{"formula": "LiCu", "sg": "Pm-3m", "case": "on the lattice of LiAu", "xc": "PW91", "electronic DOS in a window of about ±0.2 eV centered on the Fermi energy [states/eV per atom]": 0.299, "mean Fermi velocity ⟨v_F⟩ [10⁵ m/s]": 8.397}
{"formula": "ZrN", "sg": "P63/mmc", "case": "-1% biaxial strain in the (11-20) plane", "xc": "LDA", "electronic DOS in a window of about ±0.2 eV centered on the Fermi energy [states/eV per atom]": 0.248, "E_strain [meV atom⁻¹]": 4.264, "direction-averaged in-plane stress σ_ip (positive for tension) [GPa]": -6.164}
{"formula": "Ag₃Au₃Sn₂", "sg": "R3m, #160", "case": "same cell size and shape as Ag₃Cu₃Sn₂", "xc": "PBEsol", "electronic DOS in a window of about ±0.2 eV centered on the Fermi energy [states/eV per atom]": 0.227}
{"formula": "CoAu₂Cu₃", "sg": "P2/m, #10", "xc": "PBE", "electronic DOS in a window of about ±0.2 eV centered on the Fermi energy [states/eV per atom]": 0.598, "spin polarisation near the Fermi level [%]": -52.24, "largest single-site spin moment (m_max) [μ_B]": 1.653}
{"formula": "HfTaTi₂Si₄", "sg": "Pmm2, #25", "case": "under 9 GPa pressure", "xc": "r2SCAN", "electronic DOS in a window of about ±0.2 eV centered on the Fermi energy [states/eV per atom]": 0.503}
{"formula": "NdLa", "sg": "R3̄m, #166", "xc": "PBEsol", "electronic DOS in a window of about ±0.2 eV centered on the Fermi energy [states/eV per atom]": 7.862, "mean Fermi velocity ⟨v_F⟩ [10⁵ m/s]": 0.695, "spin polarisation near the Fermi level [%]": 82.69, "largest single-site spin moment (m_max) [μ_B]": 3.518}
{"formula": "CaBi₂Pb", "sg": "P4/mmm, #123", "case": "same cell size and shape as LaBi₂Pb", "xc": "PBEsol", "electronic DOS in a window of about ±0.2 eV centered on the Fermi energy [states/eV per atom]": 0.577, "mean Fermi velocity ⟨v_F⟩ [10⁵ m/s]": 6.901}
{"formula": "TiTaNb₂N₄", "sg": "P4/mmm, #123", "case": "under 4.5 GPa pressure", "xc": "r2SCAN", "electronic DOS in a window of about ±0.2 eV centered on the Fermi energy [states/eV per atom]": 0.424}